DFT-r2SCAN run on Sc2AuGa2 (space group P4/mbm), (100) surface, ending in half a plane of Au over Ga finished: mean tensile surface stress (τ11 + τ22)/2 = 1.5 N/m